At the r2SCAN meta-GGA level, BiNaSe₂ (R3̄m) shows a ΔHf of -0.85 eV per atom. At the r2SCAN+rVV10 level, AsGeIrPtS₂ (Pc) shows a ΔHf of -0.68 eV per atom. According to r2SCAN meta-GGA, LaO₆PtTa (P312) has a ΔHf of -2.50 eV per atom. At the r2SCAN meta-GGA level, B₂BeO₄ (I4̄) shows a ΔHf of -2.64 eV per atom. According to r2SCAN+rVV10, S₃Y₂ (R3̄c) has a ΔHf of -2.40 eV per atom. Experiment gives S3Y2 (P21/m) a formation enthalpy of -1180 kJ/mol (298 K). According to r2SCAN+U, Li5V3O8 (C2/m) has a ΔHf of -2.46 eV per atom. At the r2SCAN meta-GGA level, Ba₂Ge₃Hf₂O₁₂ (I4₁/acd) shows a ΔHf of -2.71 eV per atom. According to r2SCAN+rVV10, Ga₂GeTe (Pmn2₁) has a ΔHf of -0.17 eV per atom. According to DFT (PBEsol), H₂Ni₃Se (P4/nmm) has a ΔHf of -0.19 eV per atom. At the r2SCAN meta-GGA level, B₆In₇Se₆ (R3̄) shows a ΔHf of -0.34 eV per atom. According to r2SCAN meta-GGA, ScNb₂MoC₃H (R3m) has a ΔHf of -0.52 eV per atom. According to r2SCANh, PtSiZn₂ (I4₁/amd) has a ΔHf of -0.11 eV per atom. According to r2SCAN+rVV10, LaNa₂S₄Sb (C2) has a ΔHf of -1.48 eV per atom. At the BEEF-vdW level, Ba2Bi6O8Se3 (P-4m2) shows a ΔHf of -1.34 eV per atom. According to r2SCAN meta-GGA, CaNb4O8 (Cm) has a ΔHf of -2.88 eV per atom. At the r2SCAN meta-GGA level, Dy2Ni2PbSb (P-4m2) shows a ΔHf of -0.75 eV per atom.